Calculated properties

With diffusion Monte Carlo on cohesion (with LDA's fixed nodes, against r2SCAN), we obtain for trigonal Al₄Be₄C₅ (P3̄m1, trigonal) a change in cohesive energy on going from DFT to diffusion QMC of -0.15 eV/atom.
With diffusion Monte Carlo on cohesion (with LDA's fixed nodes, against r2SCAN+rVV10), we obtain for orthorhombic Ca₂S₄Zr (Cmmm, orthorhombic) a change in cohesive energy on going from DFT to diffusion QMC of -0.30 eV/atom.